Calculated properties

RPBE gives Au on Al's site next to a vacancy of Al in Al (Fm-3m) (in the lowest form on its migration path) (remark: a rival form or path lies close; the same calculation in PBEsol missed its lab check) a relaxation volume of -5.2 Å³.

transition-state theory on RPBE with PBEsol's prefactor predicts that Mn adatom at a close-packed V(110) step (remark: the same calculation in r2SCAN+rVV10 missed its lab check on barriers; functionals disagree on its spin; the prefactor is assumed, and may be tenfold off; only a scale, as the barrier is under 3 kT) has a rate per path of descending the step by exchange (25 °C) of 2.9e+11 s⁻¹, a rate per path of descending the step by exchange (100 °C) of 4.3e+11 s⁻¹, a rate per path of descending the step by exchange (250 °C) of 6.9e+11 s⁻¹ and a rate per path of descending the step by exchange (400 °C) of 9e+11 s⁻¹.

r²SCAN+rVV10 gives a shorted capacitor of tetragonal (P4mm) PbZr0.5Ti0.5O3 (001) between V(001) electrodes (16 cation planes thick, ending in (Zr,Ti)O2 below and PbO above, ordered alloy, bcc V strained to fit the film, single domain) (remark: not checked against measurements; the electrode is strained by up to 5.3%; a band edge is near the Fermi level in r2SCAN+rVV10, so carriers may spill into the film; an interface reacted; carriers spilled into the film in r2SCAN+rVV10, so barriers and fields reflect a pinned band edge, not the interface) a difference between the polarities in the two interfaces' mean electron barrier (polarized up minus down) of -0.07 eV.

r²SCAN+rVV10//rev-vdW-DF2 gives N2O* → NO* + N* on Cp-precovered Rh(111) (1.9 Cp/nm²) (1.57 nm² surface supercell) (remark: the same calculation in rev-vdW-DF2 missed its lab check on clean surfaces' barriers; the slab's lower magnetic state isn't used; the clean surface's cell may differ in width) an energy of the transition state less that on the clean surface, both relative to the gas of 0.12 eV.

B3LYP-D4/C-PCM gives the second intermediate in the aqueous cleavage of the Si-N bond of Si(NHSiH3)(NH2)2-NH2 (a cluster model of silicon nitride) by acid hydrolysis with H3O⁺ (3 further explicit waters, etchant at 1 mol/L, associative path; at this point: adduct) a Si-O distance (new bond) of 1.946 Å.

DD-PBE0 on HSE06 geometries predicts that the zirconium–silicon complex (Zr(La)–Si(La)) in hexagonal lanthanum oxide (charge +1, spin 1/2, about Cs symmetry, nucleus: Zr with 5 O at 2.04 to 2.45 Å and 1 Si at 3.09 Å, part of the defect and with the most spin) (remark: hardly checked against measurements for such a metal; this charge is never the stable one; the orbital term is left out, and may be large; the isotropic part lacks core polarization) has an axial ⁹¹Zr hyperfine coupling b (A∥ = a + 2b) of -4.04 MHz.

BEEF-vdW on rescaled rev-vdW-DF2 geometries gives Mg on one Si site 5.4 Å below the Si-terminated C49-TiSi2(021) surface (axes labelled so that a < c < b) (remark: the same calculation in rev-vdW-DF2 missed its lab check on pure metals; the real surface would probably be partly covered by its own adatoms) a substitution energy (Mg taken from solid Mg, Si returned to solid Si) of 1.30 eV.

LC-ωPBE-D3(BJ)/SMD//B3LYP-D4 gives the aqueous oxidation of the Si-As bond of SiH2(OH)-AsH2 (a cluster model of arsenic-doped silicon) by peracetic acid with HF (stepwise oxidation by 1 molar preassociated etchant with 3 added explicit waters) (remark: this method missed its lab check) a Gibbs energy barrier at 25 °C (largest rise from the reactants or any minimum reached first) of 98.0 kJ/mol and a log10 of the Eyring rate per bond in s⁻¹ (25 °C, 1 mol/L of preassociated etchant) of -4.4.